Computed values

compound  symmetry  system  functional  remark  result
orthorhombic Cr$_{3}$C$_{2}$  -  -  r2SCAN  -  DOS near E$_{F}$ (about ±0.4 eV) 0.652 states/eV per atom
CdTl$_{2}$Te$_{2}$  P2$_{1}$/m, no. 11  -  PBEsol  -  DOS near E$_{F}$ (about ±0.2 eV) 0.030 states/eV per atom
CrMo$_{4}$  I4/m, no. 87  -  PET-OMat-S (machine-learned potential)  -  lowest optical-branch frequency at the BZ center (negative for an imaginary mode) 146.6 1/cm
COSe  R3m, no. 160  -  HSE06+D3  without LO-TO splitting  maximum zone-center phonon frequency (no LO-TO splitting) 2067 1/cm
CuPd$_{2}$Hf  P4/mmm, no. 123  -  r2SCAN  -  volume per atom 16 Å³/atom
CdLiAgSiS$_{4}$  I$\bar{4}$, no. 82  -  BLYP  -  directional harmonic mean hole mass ⟨1/m$_{h}$*⟩⁻¹ 1.211 m_e
Pt$_{3}$Fe$_{5}$  C2/m, no. 12  -  AM05  -  computed bandgap energy 0.0 eV
C$_{7}$H$_{3}$F$_{2}$N  P2$_{1}$/m, no. 11  -  HSE06+D3(BJ)  -  computed smallest valence-to-conduction band gap at the same k-point 4.587 eV
Hf4Ru3Co  Pmmm  +0.5% biaxial strain in the (001) plane  PBEsol  -  longest Co bond length in the first coordination shell 2.771 angstrom; lattice strain perpendicular to the (001) planes -0.473 %
Ta4ZnTlC2  P-6m2  -  mBEEF  -  DOS near E$_{F}$ (about ±0.2 eV) 0.372 states/eV per atom
Ca2Co3NiSi4  C222  on the lattice of Yb2Co3NiSi4  HSE06  -  DOS near E$_{F}$ (about ±0.2 eV) 0.269 states/eV per atom
Co$_{2}$MgB$_{2}$  I4/mmm, no. 139  -  MACE-MPA-0 (machine-learned potential)  without LO-TO splitting  maximum zone-center phonon frequency (no LO-TO splitting) 519 1/cm
NaZrPO5  C2/c  -  r2SCAN  -  ΔE$_{f}$ -3.0 eV atom⁻¹
C$_{10}$H$_{7}$Sb$_{3}$  P$\bar{1}$, no. 2  -  B3LYP  doubtful: the k-mesh, or the interpolation on it, may be too coarse  computed bandgap energy 1.6 eV
Cs2NiTeO6  P-3m1  -  PET-OMAD-S (machine-learned potential)  -  bulk modulus K 33 GPa
Zn$_{2}$Cd$_{5}$Se$_{7}$  R3m, no. 160  +1% biaxial strain in the (0001) plane  SevenNet-0 (machine-learned potential)  -  elastic strain energy 1.329 meV atom⁻¹; average in-plane stress (tensile positive) 0.749 GPa